unsupported 8-cation-layer (101) slab cleaved from ferroelectric o-ZrO2 (Pca21), polar axis c, at -1.5% biaxial strain, with 1 × (OH⁻ added on the positive face and H⁺ added on the negative face) per 36 Å² cell | one-shot HSE06 on r2SCAN+rVV10 orbitals and geometries (remark: not checked against measurements; sensitive to the arrangement of H; the k-mesh can miss a band edge) | IE (positive polar face) 6.85 eV | ionisation energy I of the surface with negative bound charge 6.88 eV | electron affinity χ of the positively poled surface 1.66 eV | electron affinity χ of the negatively poled surface 1.69 eV | theoretical bandgap energy (counting any surface states) 5.19 eV
H-covered Ge(111), band of the symmetric As-H stretch of AsH2 bonded to Ge (one mode per cell) at the reacting site after the step AsH3(g) + H* → AsH2* + H2(g) (at a surface Ge atom), 1.2 nm² cell | r2SCAN+rVV10 (remark: the product may have lower forms) | harmonic vibrational frequency 2148 cm-1 | anharmonic wavenumber ν̃_anh (Morse approximation) 2070 cm-1 | ω_harm (D in place of H) 1528 cm-1
monoclinic HfO2, space group P21/c, with Ga on 12.5% and Nb on 12.5% of cation sites, stress-free, one quasi-random Hf24Ga4Nb4O64 cell | r2SCAN+rVV10 | average Bader charge of Ga 2.03 e | average Bader charge of Hf 2.72 e | average Bader charge of Nb 2.88 e | average Bader charge of O -1.33 e
a-In-Ga-O (cation ratio In:Ga = 3:1), In atom (bonded to 6 O; to 5 O without the defect; 2.69 Å from the defect) at interstitial H (charge -1; as a hydroxyl; nearest metals In at 2.7 Å, In at 2.7 Å, In at 2.7 Å, In at 2.8 Å and In at 2.9 Å) | DFT-r2SCAN (remark: such values missed their lab check, which had only other elements; a learned potential made the glass; it may ionize in a larger cell; metals trap two of the electrons, and in HSE06 such forms are almost never as stable as charge +1) | ¹¹⁵In quadrupole coupling C_Q (eQV_zz/h) 102 MHz | ηQ 0.82
H-terminated Si(111) (one H per surface Si atom), etch step (*Si)GeBr3 + HF(g) + H2O(g) → *SiH + GeBr3F(g) + H2O(g) (HF breaking the last Ge-Si back bond, with H2O as the proton's relay), 1.15 nm² cell | r2SCAN+rVV10 | lower limit of the transition-state imaginary vibrational frequency 1141 cm-1
the Σ7 (321)[-111] symmetric tilt grain boundary in fcc Al | DFT-r2SCAN (remark: this method missed its lab check) | γGB 0.642 J m-2 | area-normalised excess volume 0.44 Å
reaction Rh(C2H4)(Cp)* → Rh(C2H4)* + (Cp)* on Si-terminated MnP-type RhSi(011) (axes b < a < c) | harmonic transition-state theory on optB88-vdW//rev-vdW-DF2 (remark: the same calculation in rev-vdW-DF2 missed its lab check on barriers; the barrier may be far too high, as the path may not begin at the reactant's lowest pose; DFT didn't follow the whole path) | log10 of the forward rate coefficient in s⁻¹ at 200 °C 7.8 | log10 of the forward rate coefficient in s⁻¹ at 300 °C 8.7 | log10 of the forward rate coefficient in s⁻¹ at 400 °C 9.2 | log10(k_rev/s⁻¹) at 300 °C, per site at unit coverages 7.7
La2Zn5Pb (space group Cmcm, No. 63), r2SCAN structure, axes a < c < b | r2SCAN + spin-orbit coupling + Boltzmann transport with a constant relaxation time (remark: the same calculation in r2SCAN missed its lab check on Hall coefficients for a constant mean free path; a component's sign depends on the scattering that is assumed; so anisotropic that a polycrystal's value can lie far from the mean) | ordinary Hall coefficient for B ∥ a and ωcτ ≪ 1 at 295 K (RH < 0 for electrons) -6.38 ×10⁻¹⁰ m³/C | weak-field ordinary Hall coefficient at 295 K with the magnetic field along the b axis -2.03 ×10⁻¹⁰ m³/C | initial slope dρ_H/dB of the ordinary Hall resistivity at 295 K for B ∥ c (negative if electron-like) 4.30 ×10⁻¹⁰ m³/C | directionally averaged low-field Hall coefficient R0 at T = 295 K -1.37 ×10⁻¹⁰ m³/C